vdW-DF2 run on PdFe8 in I4/mmm finished: volume per atom = 13.1 Å³ per atom